DFT results

When BaMg<sub>5</sub>Au<sub>2</sub> (space group Immm) is calculated with r²SCAN, the near-Fermi-level density of states (DOS, window half-width ≈ 0.4 eV) is 0.531 states/eV per atom.
When neutral Hf<sub>Rh</sub> in Hf<sub>4</sub>RhAu (space group P4/mmm) (24-atom cell) is calculated with HSE06, the near-Fermi-level density of states (DOS, window half-width ≈ 0.4 eV) is 0.628 states/eV per atom.
When neutral V<sub>Sn</sub> in In<sub>5</sub>Sn (space group R32) (24-atom cell, Sn-rich) is calculated with OFR2 (remark: doubtful: it includes the strain energy of another functional's geometry), the formation energy E<sub>f</sub> is 0.11 eV.
We ran EAM (force field) on NiPd<sub>7</sub>Cu<sub>2</sub> (space group Amm2) and found that its K<sub>0</sub> is 172 GPa.
When neutral Ga<sub>i</sub> in InGaB<sub>2</sub>P<sub>4</sub> (space group Amm2) (32-atom cell) is calculated with r²SCAN, the maximum host-atom displacement is 1.374 angstrom.
We ran revTPSS on CsRbAg<sub>6</sub>Se<sub>4</sub> (space group Cm) (remark: doubtful: it includes the strain energy of another functional's geometry) and found that its ΔE<sub>f</sub> is -0.39 eV atom⁻¹.
We ran r²SCAN on the (110) surface of Hf4NiGe4 (space group C2/m) (6.9 Å film) and found that its average nearest-neighbor distance ⟨d<sub>NN</sub>⟩ is 2.548 angstrom, its slab thickness between the outermost nuclei is 6.863 angstrom and its smallest interatomic separation is 2.378 angstrom.
We ran LDA on CdAt2 (space group R-3m) and found that its average electron effective mass is 0.10 m0.
We ran PBEsol on Pt<sub>4</sub>Ag<sub>2</sub>Se<sub>7</sub>S (space group P1) (middle pair) and found that its near-Fermi-level density of states (DOS, window half-width ≈ 0.4 eV) is 0.448 states/eV per atom and its binding energy E<sub>b</sub> of the defect pair (negative for attraction) is 0.001 eV.
When LaTl<sub>5</sub>S<sub>4</sub> (space group C2/m) is calculated with PET-OMat-S (machine-learned potential), the mean atomic volume is 32.7 A^3/atom.
When the (110) face of Nb<sub>2</sub>Rh<sub>2</sub>InSb (space group I-42d) (4.3 Å film) is calculated with PBEsol, the γ<sub>surf</sub> is 1.88 J/m².
We ran SOGGA on the (11-20) face of ZrCuSn (space group P6<sub>3</sub>mc) (8.8 Å film) and found that its near-Fermi-level density of states (DOS, window half-width ≈ 0.2 eV) is 0.679 states/eV per atom.
We ran LDA on neutral V<sub>Te</sub> (site 1 of 3) in WMo<sub>2</sub>Te<sub>6</sub> (space group P-6m2) (36-atom cell, from the pure elements) (remark: doubtful: it includes the strain energy of another functional's geometry) and found that its formation energy E<sub>f</sub> is 3.25 eV.
When the (100) face of Ga<sub>2</sub>AlP<sub>3</sub> (space group C2) (11.6 Å film) is calculated with r²SCAN, the γ<sub>surf</sub> is 1.01 J/m².
We ran PET-MAD-S 1.6 (machine-learned potential) on Ba<sub>3</sub>Ag<sub>2</sub>Au<sub>2</sub>In<sub>2</sub> (space group Cm) and found that its polycrystalline transverse sound velocity is 1.424 km/s and its Θ<sub>D</sub> (elastic) is 153.4 K.
When the (110) surface of NiAgAl2 (space group P4/mmm) (10.2 Å film) is calculated with PBEsol, the γ<sub>surf</sub> is 1.38 J/m².
When In<sub>7</sub>GaAs<sub>6</sub>Sb<sub>2</sub> (space group Pm) is calculated with HSE06, the calculated E<sub>gap</sub> (HOMO-LUMO) is 0.126 eV.
When a neutral In-on-As antisite in InAlAsSb (space group P3m1) (36-atom cell) is calculated with r²SCANh (remark: doubtful), the calculated largest energy gap near the Fermi level is 0.364 eV, the calculated E<sub>gap</sub> (HOMO-LUMO) is 0.364 eV and the net spin magnetization integrated over the cell is 2 Bohr magnetons.
We ran MS0 on the (010) face of Sr<sub>3</sub>Zn<sub>3</sub>Ga (space group P-1) (11.1 Å film) and found that its near-Fermi-level density of states (DOS, window half-width ≈ 0.2 eV) is 0.681 states/eV per atom.
We ran PBEsol on WMo<sub>2</sub>CrN<sub>4</sub> (space group P-6m2) and found that its ΔE<sub>f</sub> is -0.57 eV atom⁻¹.
We ran r²SCAN on Ta3Ru (space group Pm-3n) and found that its near-Fermi-level density of states (DOS, window half-width ≈ 0.4 eV) is 0.585 states/eV per atom.
We ran PBEsol on O<sub>N</sub> (site 1 of 3) in Al<sub>5</sub>BN<sub>3</sub>As<sub>3</sub> (space group P3m1) (1 in 12) and found that its energy of substitution is -1.03 eV.
We ran vdW-DF-C09 on LaInO (space group P4/nmm) and found that its near-Fermi-level density of states (DOS, window half-width ≈ 0.4 eV) is 0.434 states/eV per atom.
We ran HSE06 on S substituting for O in alpha-PbO2 (space group Pbcn) (1 in 16) (remark: doubtful: it includes the strain energy of another functional's geometry) and found that its energy of substitution is 2.51 eV.
We ran PBEsol on Mn3Fe3Co5Si5 (space group R3m) and found that its magnetization M is 0.88 μB/atom.
When the (10-11) face of A-type yttrium oxide (16.6 Å film) is calculated with PBEsol, the electron affinity (EA) is 1.29 eV. Measurements on Y2O3 (Ia-3) find an electron affinity of 1.84 eV.
We ran mBEEF on the (100) face of cesium tetrafluoroantimonate(III) (space group C2) (3.8 Å film) and found that its valence band maximum below the vacuum level is 7.22 eV.
When Al<sub>Li</sub> in LiNi<sub>2</sub>P<sub>2</sub> (space group I4/mmm) (1 in 5) is calculated with PBEsol+DMFT, the largest local d moment surviving at long times in the paramagnet is 0.062 Bohr magnetons and the max. instantaneous d moment is 0.987 Bohr magnetons.
We ran rVV10 on a sheet of Pt2Se3Te (space group P2/m) (2 layers) and found that its calculated energy band gap is 0.00 eV.
When neutral V<sub>S</sub> (3-fold site) in Rb<sub>2</sub>CaZn<sub>2</sub>S<sub>4</sub> (space group C2/m) (36-atom cell, from the pure elements) is calculated with optPBE-vdW (remark: doubtful: it includes the strain energy of another functional's geometry), the formation energy E<sub>f</sub> is 3.29 eV.
We ran HSE06 on MgPd5Ag4 (space group P4/mmm) and found that its calculated energy band gap is 0.00 eV.
When the (110) surface of Rb2VF2Cl4 (space group C2/m) (5.6 Å film) is calculated with HSE06, the valence band maximum below the vacuum level is 7.59 eV.